monoclinic Ag2HfS2Se in C2/m, ε_[010] = -1%, uniaxial by PBEsol (remark: doubtful) → me* 0.40 m₀